First-principles data

* Ca-Ni-Au compound Ca2Ni3Au (space group R-3m): AM05 DOS within ~0.2 eV of EF 0.822 states/eV per atom
* hafnium titanium molybdenum nitride Hf2Ti3MoN6 (space group P-3m1): GGA-PBEsol elastic modulus C33 471.2 GPa, elastic modulus C44 209.6 GPa, polycrystalline Poisson's ratio ν (Hill average) 0.264, polycrystalline longitudinal sound velocity 7.437 km s⁻¹, shear sound speed (polycrystalline) 4.210 km s⁻¹, θD from the mean sound velocity 644.7 K
* Ag-Al compound AgAl4 (space group R-3m): PET-OMAD-S (machine-learned potential) lowest Γ-point phonon frequency excluding acoustic modes (imaginary reported as negative) 73.02 1/cm
* L12 Mn3Ge: r²SCAN+rVV10 magnetic moment per atom 2.3 μB per atom; vs expt.: Mn3Ge (D0_22, I4/mmm): saturation moment per atom = 0.23 μB (298 K, composition Mn3.4Ge)
* lithium yttrium bismuth telluride Li2YBiTe4 (space group P2/m): HSE calculated direct band gap 2.064 eV
* Ga4HgP4Te (space group R3m), -3.6% biaxial strain in the (0001) plane: OFR2 volume per atom 21 Å^3/atom
* Mg-Lu-Pt-Al compound MgLuPt2Al2 (space group P-3m1): r²SCAN+rVV10 calculated bandgap 0.0 eV
* Zn3MgTeSe3 (space group Pm), on the lattice of CdZn3TeSe3: r²SCAN lowest Γ-point phonon frequency excluding acoustic modes (imaginary reported as negative) 54.06 1/cm